DFT results

- beta-Si3N4 (space group P63/m), started as P63: PBE+D3 (remark: doubtful: it includes the strain energy of another functional's geometry) energy relative to the P63/m structure 0.01 meV/atom